Simulation summary

With r2SCAN+rVV10, we obtain for Sc₂GeSe₄ [Fd-3m, cubic] a volumetric mass density of 4.45 g/cc, an energy above the convex hull of competing phases of 88 meV per atom and a cohesive energy (E_coh) of 4.71 eV per atom. Calculations on KBiO₂ [C2/c, monoclinic] with BEEF-vdW yield a magnetization M of 0.0 μB per atom. Calculations on antiperovskite MnFe₃N with DFT-r2SCAN yield a maximum local magnetic moment of 3.74 Bohr magnetons, a saturation magnetic polarisation J_s of 2.41 T, a spin polarization ratio at the Fermi energy (absolute value) of 70 % and an energy change from FM to the most stable non-FM ordering of 48 meV per magnetic atom. Calculations on ordered W₀.₅Mo₀.₅Se₁.₅S₀.₅ [P-6m2, hexagonal] with the study of doping limits (r2SCAN+rVV10, against HSE06's band edges) yield a p-type Fermi-level pinning energy above the valence-band maximum of -2.18 eV and a depth of the n-type pinning level below the bottom of the conduction band of -2.22 eV. With DFT-r2SCAN, we obtain for an isolated In solute atom in YGa₂ [P6/mmm, hexagonal] a heat of solution of indium on the yttrium sublattice of 1.31 eV, a ΔH_sol(In on Y site) at saturation of 1.31 eV, an In_Y defect relaxation volume ΔV_rel of 3.1 Å³ and an In–vacancy binding energy for In on the Y site of 0.30 eV. With DFT-r2SCAN, we obtain for a KBaB₆Se(100) slab [C222₁, orthorhombic] (remark: may be polar) a surface energy per unit area of 0.6 J m-2. Calculations on Cs₇SbTe₂ [Cmc2₁, orthorhombic] with r2SCAN+rVV10 yield an atomic volume of 55 A^3/atom. Calculations on Rb2Ba4Ti2O9 [I4/m] with DFT-r2SCAN yield a magnetization M of 0.0 μB per atom. With DFT-HSE06, we obtain for Cs2NiC2 [P-3m1] a calculated band gap E_g of 1.3 eV. With DFT-r2SCAN, we obtain for Na₂LiAl₂(PO₄)₃ [I4₁/acd, tetragonal] a magnetization M of 0.0 μB per atom. With DFT-r2SCAN, we obtain for LaTh2C6 [C2/c] a magnetization M of 0.0 μB per atom. Calculations on RbNa2LiSc4O8 [P63/mmc] with DFT-HSE06 yield an atomic volume of 12 A^3/atom. Calculations on Co2NbGa [Fm-3m] with DFT-r2SCAN yield a shear elastic modulus of 100 GPa and a modulus of elasticity in tension of 257 GPa. With r2SCAN+rVV10, we obtain for a TlReO₄(110) slab [Pbcn, orthorhombic] a surface energy per unit area of 0.2 J m-2. With DFT-r2SCAN, we obtain for ScZn₂ [P6/mmm, hexagonal] an E_form of -0.4 eV per atom. With DFT-r2SCAN, we obtain for Rb₂Mg₇Mo₁₂O₃₂ [R-3m, rhombohedral] a volumetric mass density of 5.22 g/cc, an energy above the convex hull of competing phases of 52 meV per atom, a cohesive energy (E_coh) of 5.58 eV per atom and a D(E_F) of 0.37 per eV per atom. With DFT-r2SCAN, we obtain for K₆Ba₂Pt₁₅ [R-3m, rhombohedral] a volumetric mass density of 11.84 g/cc, an energy above the convex hull of competing phases of 54 meV per atom, a cohesive energy (E_coh) of 4.52 eV per atom and a D(E_F) of 0.41 per eV per atom. With r2SCAN+rVV10, we obtain for Sr₃Nb₂O₈ [R-3m, rhombohedral] an atomic volume of 15 A^3/atom. Calculations on TaCoB [Pnma, orthorhombic] with DFT-r2SCAN (remark: the magnetic order is undecided) yield a maximum local magnetic moment of 0.37 Bohr magnetons, a saturation magnetic polarisation J_s of 0.15 T, a spin polarization ratio at the Fermi energy (absolute value) of 6 % and an energy change from FM to the most stable non-FM ordering of 1 meV per magnetic atom. With DFT-r2SCAN, we obtain for the (0001) surface of Ta2PtC [P63/mmc] a surface energy per unit area of 2.3 J m-2. With DFT-r2SCAN, we obtain for a Mg₆Pd₅HfBr₃₆(201) slab [C2, monoclinic] (remark: may be polar) a surface energy per unit area of 0.2 J m-2. With DFT-r2SCAN, we obtain for KCu₄S₃ [P4/mmm, tetragonal] a B_0 of 53 GPa. Calculations on Ba₃Si₄ [Cmcm, orthorhombic] with DFT-r2SCAN yield an atomic volume of 32 A^3/atom. Calculations on ordered MgTe₀.₅Se₀.₅ [Pmmn, orthorhombic] with DFT-HSE06 yield a calculated smallest direct band-gap energy E_g,dir of 2.29 eV and a calculated band gap including spin-orbit coupling of 1.76 eV.